Calculated properties

At the LAK on r²SCAN geometries level, an O atom (bonded to 2 Ga at 1.79 to 1.83 Å) in a-GaZnO (Ga:Zn = 2:1) (undefected host, quenched structure no. 3) (remark: such values missed their lab check; a learned potential made the glass) shows a ¹⁷O C_Q of -5.31 MHz. At the HSE06-D3(BJ)//r²SCAN+rVV10 level, the etch step (*O)3Si(CH3) + HF(g) + NH3(g) → (*O)3SiF + CH4(g) + NH3(g) (HF replacing CH3, with NH3 as the proton's relay) on Si-CH3-terminated α-cristobalite SiO2(101) at 4.9 groups nm⁻² (simulation box with 1.63 nm² in-plane area) (remark: not checked against measurements) shows an E(slab with both reactants co-adsorbed) − E(slab) − ΣE(isolated molecules) of -0.94 eV, a ΣE(isolated products) − ΣE(isolated reactants) of -1.50 eV, an E(adsorbed products) − E(separated reactants) of -1.90 eV and a product desorption energy (total for both gas molecules) of 0.41 eV. According to r²SCAN + T-matrix and Boltzmann transport, a Cr_Al center in zinc-blende AlP (F-43m, #216) (defect conc. 1E20/cm3, q = +1, 2 unpaired e⁻, excl. free-carrier scattering) (remark: this method missed its lab check on dopants that give free carriers; the defect's scattering is probably a little low; leaves out scattering by the defect's spin or reorientation) has a κ_L reduction at 300 K of 37 % and an increase in inverse thermal conductivity at 300 K of 5.5 m K/kW. According to PBEsol on HSE06 geometries, Mo on C's site in C (Fd-3m) (charge 0, spin 1, about Td symmetry, nucleus: C with 4 C at 1.52 to 1.55 Å, 3.93 Å from the atom with the most spin, mean of 12 alike) has an isotropic HFCC for ¹³C of 1.46 MHz, an anisotropic ¹³C HFC A_aniso (A∥ = A_iso + 2A_aniso) of 0.45 MHz and a N↑ − N↓ in the atom's Voronoi cell of 0.004 electrons. At the ωB97M-V//ωB97X-D3(BJ) level, the gas-phase dissociation CoCp(NCMe)⁻ → CoCp⁻ + MeCN (NCMe: acetonitrile) (remark: not checked against measurements; the ion may have a lower form; a structure keeps a stray imaginary mode) shows a dissociation energy (T = 0 K) of 1.53 eV. According to DFT (r2SCAN), C_N–Ti_Al in w-AlN (charge 0, atom: Al with 3 N at 1.90 to 1.91 Å and 1 C at 1.94 Å, 1.9 Å from the defect) has a net Bader charge on Al in the ground state of 2.37 e and a Bader charge difference Δq of Al (defective minus pristine crystal) of -0.03 e. At the rev-vdW-DF2 level, Ir(Me-amd)(CO)2 adsorbed on Ir(111) precovered with 23.0 B per nm² (1.61 nm² cell, Me-amd: N,N'-dimethylacetamidinate) (remark: the layer has a lower arrangement that the search missed; the search may have missed a lower arrangement of the layer) shows an adsorbate net charge from Bader charge analysis of -0.28 e, a work function change upon adsorption, ΔΦ of -0.79 eV and an ω_max of the adsorbate (harmonic) of 3075 cm-1. According to harmonic transition-state theory on r²SCAN+rVV10//rev-vdW-DF2, the surface step Rh(acac)3* → Rh(acac)2* + acac* on a slab of Rh(211) carrying 0.6 preadsorbed CH3 per nm² (1.78 nm² cell, acac: acetylacetonate) (remark: the same calculation in rev-vdW-DF2 missed its lab check on clean surfaces' barriers; the energy of spin polarization is rev-vdW-DF2's; DFT didn't follow the whole path; the slab's lower magnetic state isn't used; may be too fast, as any rise to the separated fragments isn't counted) has a lg(k_fwd/s⁻¹) at 200 °C of 4.3, a lg(k_fwd/s⁻¹) at 300 °C of 5.8 and a lg(k_fwd/s⁻¹) at 400 °C of 6.8. According to rev-vdW-DF2//r²SCAN+rVV10, the reaction Y* + 3 F* + Hacac(g) → YF2(acac)(g) + HF(g) at the added Y atom (originally bonded to 6 F) on YF3(010) plus one YF3 unit (periodic surface cell, 1.66 nm² in area) (remark: r2SCAN+rVV10 missed its lab check on which materials etch) has a net reaction energy per atom removed of 2.25 eV. According to DFT (r2SCAN), Cu on Ge's site at the Lomer edge dislocation in Ge (Fd-3m) (Burgers vector 1/2⟨110⟩, line along ⟨110⟩, glide plane (001), core structure: 5/7 ring, one defect per 16.1 Å of line) (remark: the crystal between the cell's cores is strongly sheared) has a distance between Cu and its closest neighboring atom at the core, charge -1 of 2.34 Å, a Löwdin atomic charge of Cu at the dislocation core (defect charge state -1) of 0.77 e, a separation between the most favourable binding site and the centre of the dislocation core in charge state -1 of 8.9 Å and a ΔV/V (Voronoi) of its most favorable site in the clean core (q = -1) of 2.0 %. At the PBEsol ΔSCF on r²SCAN+rVV10 geometries level, an O atom (bonded to C and Si; one of 2 alike) of intact adsorbed Si(OEt)4 on bare GaAs(110) (coverage 0.74 per nm²) (remark: its lab check passed, but had no case like this) shows an O 1s core ionization energy (relative to the vacuum level of the surface with no adsorbate, calibrated using one experimental peak) of 537.86 eV. At the r²SCAN+rVV10 level, a surface O atom (bonded to H and Zr, and to Hf of the adsorbate; 0.9 Å above the adsorbate-free surface's top heavy atom) beside intact adsorbed HfI4 on monoclinic ZrO2(-111) hydroxylated to 4.5 bridged OH groups/nm² (areal coverage of 0.75 per square nanometer) (remark: a bond of the surface opens) shows an oxygen–hydrogen bond length of 0.96 Å, an oxygen–zirconium bond length of 2.17 Å and an O–Hf(ads) bond length of 2.09 Å.